First-principles data

formula; symmetry; theory; result
Cu1 Mg3 Pt12; P4/mmm, #123; DFT-r2SCAN; "colour parameter L* 85; CIELAB a* 1; CIELAB b* (+ yellow, − blue) 3; CIE 1976 a,b chroma 3"
Ac2MgHfO6; P21/c; DFT-r2SCAN; "Ac 6d orbital occupancy per atom 1.1; Ac 6d-band center vs. VBM (occupied states) -2.19 eV; Ac 5f orbital occupancy per atom 0.4; Ac 5f-band center vs. VBM (occupied states) -1.67 eV; Hf 5d orbital occupancy per atom 1.7; Hf 5d-band center vs. VBM (occupied states) -2.61 eV"
C20H16MnN6O10; P-1; r2SCAN+rVV10; electron effective mass 8.40 m₀
K2 O12 Te3 V1; R-3m, #166; DFT-r2SCAN; formation energy -1.56 eV per atom